When SmPd4Au4 (space group #139) is calculated with r2SCAN, the bulk resistivity at room temperature is 7.0 μΩ·cm.

When K2HfO3 (space group Cmcm) is calculated with r2SCAN0, the calculated Eg (direct) is 6.18 eV, the density is 4.80 g/cc and the E_hull (compound itself excluded from the hull) is 18 meV atom⁻¹.

When Ba6Hf5TiO18 (space group #12) is calculated with r2SCAN, the magnetization M is 0.00 μB/atom.

We ran Boltzmann equation in the hybrid HSE06 on Ba2GaTaO6 (space group #225) (temperature: 300) and found that its orientation-averaged phonon thermal conductivity at 300 K calculated with the HSE06 hybrid functional is 7.6 W/mK, its phonon thermal conductivity κph in the direction where it is lowest, from the Boltzmann equation with HSE06 at 300 K is 7.55 W/mK, its anisotropy factor κ_lat(max)/κ_lat(min) at T = 300 K from the BTE with the HSE06 hybrid functional is 1.00, its HSE06 mean relative line width of the phonon modes at 300 K from the Peierls-Boltzmann equation is 2.02 % and its off-diagonal fraction κOD/κL at 300 K from phonon Boltzmann transport at the HSE06 level is 5.47 %.

We ran r2SCAN on boron antimonide (BSb) (space group #186) and found that its atomic volume is 18.1 Å3/atom.

When Cu4TiTeSe3 (space group #160) (temperature: 300) is calculated with r2SCAN, the c-axis phonon thermal conductivity κph at T = 300 K (Boltzmann transport equation, r²SCAN meta-GGA) is 3.18 W/mK.

When K6SrI8 (space group #225) is calculated with r2SCAN, the magnetization M is 0.00 μB/atom.

We ran r2SCAN on the (11-24) facet of lithium bromide (LiBr) (space group #194) and found that its valence band maximum below the vacuum level is 6.85 eV.